Cs2Mg(H2P2O7)2·2H2O in P-1, electrons | r²SCAN + SOC | Seebeck coefficient at 900 K and a carrier concentration of 1e+18 cm⁻³: -548 μV K⁻¹ | Seebeck coefficient at 900 K and a carrier concentration of 1e+19 cm⁻³: -351 μV K⁻¹ | Seebeck coefficient at 900 K and a carrier concentration of 1e+20 cm⁻³: -167 μV K⁻¹
NaCaSiO3(OH) in P21, holes | HSE06 + SOC (remark: The holes are so heavy that they may hop rather than move in bands, which the calculation assumes) | Seebeck coefficient at 900 K and a carrier concentration of 1e+18 cm⁻³: 843 μV K⁻¹ | Seebeck coefficient at 900 K and a carrier concentration of 1e+19 cm⁻³: 645 μV K⁻¹ | Seebeck coefficient at 900 K and a carrier concentration of 1e+20 cm⁻³: 446 μV K⁻¹ | Seebeck coefficient at 900 K and a carrier concentration of 1e+21 cm⁻³: 247 μV K⁻¹